Computed values

- orthorhombic BaCa5Mg3Sr3 (space group Cmm2): DFT (r2SCAN) cell volume per atom 42.2 Å³ per atom
- tetragonal Ba3Bi2O5Se (space group P4/mmm), constrained to the Ba3In2O5Se lattice: B1WC calculated band gap 0.81 eV
- tetragonal AlBGa2Sb4 (space group I-42m): PET-OMAD-S (machine-learned potential) bulk modulus B0 58 GPa
- Ca4PdZn (space group P4/mmm): PET-OMat-S (machine-learned potential) (remark: without LO-TO splitting) ω_max(Γ) 190 cm^-1